According to revTPSS, VRuO4 (Cmmm) (remark: doubtful: the cells may be in different spin or electronic states, so their differences needn't come from the stated change) has a density of electronic states g(E) within roughly 0.2 eV on either side of the Fermi level of 0.589 states/eV per atom.
According to DFT (PBEsol), cubic Ti6Nb2CN (Fm-3m) has a polycrystalline longitudinal elastic wave velocity vl of 7.124 km s⁻¹, a vt (polycrystal) of 3.831 km s⁻¹ and a Debye temperature from elastic wave velocities of 523.9 K.
At the r2SCAN meta-GGA level, cubic SrLaCdIn (F-43m) shows a volume per atom of 31.8 Å³ per atom.
According to DFT (PBEsol), rhombohedral TiHf4 (R-3m) (cell parameters taken from TiTa4) has an average nearest-neighbour interatomic distance of 2.785 Å and a mean distance between the hafnium site and the 8 closest atoms of 2.835 Å.
At the GFN1-xTB (tight binding) level, rhombohedral In6NP4As (R3) ((0001) biaxial strain, ε = +1%) (remark: without LO-TO splitting) shows a highest-frequency Γ mode without LO–TO splitting of 375 cm^-1.
According to DFT (PBEsol), tetragonal CsCdP (P4/nmm) has an electron effective mass of 0.27 mₑ.
According to vdW-DF-cx, Zn3S2Se (P63mc) has a calculated minimum vertical band gap of 1.546 eV.
According to rVV10, rhombohedral In3GaTe2Se2 (R3m) (+1.5% [1-100]/[11-20] shear strain) (remark: without LO-TO splitting) has a highest-frequency Γ mode without LO–TO splitting of 223 cm^-1.
At the GFN1-xTB (tight binding) level, tetragonal Al8NP7 (P-4m2) shows an elastic stiffness c44 of 49.18 GPa, a Poisson's ratio νH in the Hill approximation of 0.277, a HV (empirical estimate) of 5.635 GPa, a polycrystalline longitudinal elastic wave velocity vl of 7.270 km s⁻¹, a vt (polycrystal) of 4.040 km s⁻¹ and a Debye temperature from elastic wave velocities of 491.3 K.
According to r2SCAN meta-GGA, tetragonal Cs2SeI4 (I4/mmm) ((001) biaxial strain, ε = -1.5%) (remark: without LO-TO splitting) has a highest-frequency Γ mode without LO–TO splitting of 139 cm^-1.
According to HSE06+D3(BJ), monoclinic YBiS2Se (P2/m) has a calculated energy gap of 1.81 eV.
According to rMS-RPBEl, tetragonal MgSnP2 (I-42d) has a ΔEf of -0.34 eV atom⁻¹.
At the DFT-LDA level, tetragonal Cd2GeSiN4 (I-4) shows a lowest Γ-point phonon frequency excluding acoustic modes (imaginary reported as negative) of 127.0 cm^-1.
According to r2SCAN meta-GGA, tetragonal NiAl4Ga (P4/mmm) has a ΔEf of -0.29 eV atom⁻¹.
At the DFT (PBEsol) level, rhombohedral Ba2AuCu (R3m) (+2.4% axial strain along [1-100] at fixed cross-section) (remark: without LO-TO splitting) shows a highest-frequency Γ mode without LO–TO splitting of 138 cm^-1.
According to DFT-LDA, cubic Cs2NaAlBr6 (Fm-3m) has a ΔEf of -1.88 eV atom⁻¹.